At the ωB97M-V//ωB97X-D3(BJ) level, gaseous La(OH)(OiPr)2 (name: hydroxodiisopropoxolanthanum) shows a La 6s share of the extra electron's orbital in the relaxed anion of 47 %, a La 5d share of the extra electron's orbital in the relaxed anion of 16 %, a share of the extra electron's orbital in the relaxed anion that lies outside the free atoms' occupied shells of 36 % and a root-mean-square radius of the extra electron's orbital in the relaxed anion of 3.3 Å.